[HSE06] tetragonal lithium lutetium fluoride: magnetic moment = 0.00 μ_B/atom
[PBE] Sr₃Fe₂O₅Br₂ (space group I4/mmm): magnetic moment = 0.00 μ_B/atom
[r2SCAN+rVV10] PtTe (space group P-3m1): magnetic moment = 0.00 μ_B/atom
[r2SCAN] LaYBi (space group I4/mmm): magnetic moment = 0.59 μ_B/atom
[r2SCAN+U] scandium chromium fluoride (ScCrF₆) (space group R32): magnetic moment = 0.00 μ_B/atom
[r2SCAN] intermetallic SmIr (space group Pm3̄m) (remark: 4f moments left out; the magnetic order is undecided): magnetic moment = 0.00 μ_B/atom
[PBE] hafnium chromium silicide (HfCrSi) (space group Pnma): magnetic moment = 0.00 μ_B/atom
[r2SCAN+rVV10] rubidium sodium titanium oxide (RbNaTiO₃) (space group C2/c): magnetic moment = 0.00 μ_B/atom
[r2SCAN] intermetallic CsPt₃Pb (space group Pmmn): magnetic moment = 0.00 μ_B/atom
[r2SCAN+rVV10] intermetallic PrMg₂Au₄ (space group I4/mmm) (remark: 4f moments left out): magnetic moment = 0.00 μ_B/atom
[r2SCAN+U] beryllium titanium oxide (BeTi₂O₃) (space group P6̄2m): magnetic moment = 0.00 μ_B/atom
[r2SCAN] intermetallic Mn₂RuPd₆Pt₃ (space group P3̄m1): magnetic moment = 1.12 μ_B/atom
[r2SCAN] KCN (space group I4mm): magnetic moment = 0.00 μ_B/atom
[PBE] cesium gadolinium telluride (Cs₉GdTe₈) (space group I4̄): magnetic moment = 0.39 μ_B/atom
[r2SCAN] Li2Ni3P3 (space group P4/nmm): magnetic moment = 0.00 μ_B/atom
[r2SCANh] Lu₂SeF₄ (space group R3̄m): magnetic moment = 0.00 μ_B/atom
[r2SCAN] calcium cobalt manganese oxide (Ca₃CoMn₆O₁₆) (space group Cm): magnetic moment = 0.00 μ_B/atom
[r2SCAN] calcium cobalt ruthenium silicide (Ca₂CoRu₃Si₄) (space group P4̄m2): magnetic moment = 0.00 μ_B/atom
[r2SCAN+U+rVV10] CrVTeBr₃ (space group Ima2) (remark: the magnetic order is undecided): magnetic moment = 0.00 μ_B/atom
[r2SCAN+U] rubidium manganese fluoride (Rb₂MnF₅) (space group Cmc2₁) (remark: the magnetic order is undecided): magnetic moment = 0.50 μ_B/atom
[PBE] NdTeBr (space group P4/nmm) (remark: 4f moments left out): magnetic moment = 0.00 μ_B/atom
[r2SCAN] AcAl2Ge2 (space group P-3m1): magnetic moment = 0.00 μ_B/atom
[r2SCAN] Ga₄Se₃S (space group P3m1): magnetic moment = 0.00 μ_B/atom
[r2SCAN] La2FeWN5 (space group P4/mmm): magnetic moment = 0.00 μ_B/atom